{"compound": "amorphous In-Ga-Zn oxide (In:Ga:Zn = 3:1:2)", "system": "O atom (bonded to 2 In and 1 Zn; to 2 In and 2 Zn without the defect; 3.11 Å from the defect) at an O vacancy (charge 0; the missing O was bonded to 2 In and 1 Ga; nearest metals In at 1.5 Å, In at 1.6 Å, Ga at 2.9 Å, Ga at 3.1 Å and In at 3.4 Å)", "method": "DFT-r2SCAN", "remark": "such values missed their lab check; a learned potential made the glass; it may ionize in a larger cell; includes a lasting rearrangement of the glass", "electric quadrupole coupling constant C_Q of the O-17 nucleus [MHz]": 4.72, "electric field gradient asymmetry parameter": 0.50}
{"compound": "amorphous In-Ga-Zn-O (In:Ga:Zn = 1:1:2)", "system": "O atom (bonded to 2 In and 2 Zn; 2.77 Å from the defect) at interstitial H (charge +1; as a hydroxyl; nearest metals Zn at 2.5 Å, Zn at 2.6 Å, Zn at 2.6 Å, Zn at 2.9 Å and Zn at 3.0 Å)", "method": "DFT-r2SCAN", "remark": "such values missed their lab check; a learned potential made the glass; includes a lasting rearrangement of the glass", "electric quadrupole coupling constant C_Q of the O-17 nucleus [MHz]": -3.25, "electric field gradient asymmetry parameter": 0.77}
{"compound": "amorphous In-Ga-Zn oxide (In:Ga:Zn = 2:1:1)", "system": "O atom (bonded to 1 In, 1 Ga and 1 Zn; 2.91 Å from the defect) at an O vacancy holding one H (charge -1; as H on metal; the missing O was bonded to 1 In and 2 Ga; nearest metals Ga at 1.9 Å, In at 2.0 Å, Ga at 2.7 Å, Zn at 3.1 Å and Zn at 3.3 Å)", "method": "HSE06 on r²SCAN geometries", "remark": "such values missed their lab check; a learned potential made the glass; it may ionize in a larger cell; metals trap two of the electrons, and in HSE06 such forms are almost never as stable as charge +1", "electric quadrupole coupling constant C_Q of the O-17 nucleus [MHz]": 5.57}
{"compound": "amorphous In-Ga-Zn-O (In:Ga:Zn = 2:2:1)", "system": "O atom (bonded to 2 In and 1 Ga; 2.97 Å from the defect) (the lower in coupling of 2 such) at interstitial H (charge -1; as H on metal; nearest metals In at 1.9 Å, In at 2.0 Å, In at 2.8 Å, In at 3.1 Å and In at 3.4 Å)", "method": "HSE06 on r²SCAN geometries", "remark": "such values missed their lab check; a learned potential made the glass; usually not the lowest form at this charge", "electric quadrupole coupling constant C_Q of the O-17 nucleus [MHz]": 4.19}